DFT results

formula & space group & case & theory & energy of a vacancy of the most electronegative element with the RPA's correction [eV] \\
\hline
Sc₃Ti₆N₈ & P-31m & neutral N vacancy defect & r2SCAN with the RPA's correction & 3.92 \\
orthorhombic LaGaO₃ & - & neutral O vacancy defect & r2SCAN+U with the RPA's correction & 5.90 \\